Formula	Symmetry	Theory	E$_f$ [eV atom⁻¹]
tetragonal Ti$_5$Co$_3$	No. 123	PET-OMat-S (machine-learned potential)	-0.33